Computed values

Crystal & Method & Remark & Result \\
\hline
W (110) on a rock salt-type SrO (001) substrate & r²SCAN+rVV10 & this method failed a lab check: a work of adhesion's change between two substrates & separation work 1.25 J m⁻²; work of adhesion (limited to the metal's work of cohesion) 1.25 J m⁻²; θ$_c$ 133 ° \\
BaSnO$_3$ (100) [Pm-3m]/ScPtSb (100) [F-43m] stack & r²SCAN+rVV10 with HSE06 band edges & - & VBO (BaSnO$_3$ relative to ScPtSb) -3.06 eV; CBO (BaSnO$_3$ relative to ScPtSb) -1.25 eV \\
single-layer Sb$_2$Te$_3$/As (01-12) interface & r²SCAN+rVV10 with HSE06 band edges & this method failed a lab check: a barrier's change between two contacts, against spectra & n-type barrier height -0.032 eV; p-type barrier height 0.766 eV \\
Si (111)/epitaxial Pr$_2$O$_3$ interface & r²SCAN with HSE06 band edges & this method failed its lab check; 4f levels left out & VBO (Si relative to Pr$_2$O$_3$) 1.72 eV; IPE threshold 3.58 eV \\
CdSnP$_2$ (110) [I-42d]/InGaAs$_2$ (100) [P-4m2] [zincblende (110)] interface & r²SCAN+rVV10 & - & ideal work of adhesion 1.57 J m⁻²; d$_{min}$ across the interface 2.35 Å; interface dipole -0.03 eV \\
TiN (001) on a Co-ended FeSi-type CoSi (111) substrate & r²SCAN+rVV10 & - & separation work 2.29 J m⁻²; work of adhesion (limited to the metal's work of cohesion) 2.29 J m⁻²; θ$_c$ 74 °; interface distance d$_{int}$ 1.72 Å \\
F-43m AlSb(100) on I-42d ZnSnSb2(100), fit 3 & r²SCAN+rVV10 & not checked against measurements & VBO (AlSb relative to ZnSnSb$_2$) -0.56 eV; CBO (AlSb relative to ZnSnSb$_2$) 0.64 eV \\
Sn(100) on NiSi2(110) (fluorite structure) & r²SCAN+rVV10 & - & separation work 1.34 J m⁻²; work of adhesion (limited to the metal's work of cohesion) 1.19 J m⁻²; θ$_c$ 0 °; interface distance d$_{int}$ 2.57 Å \\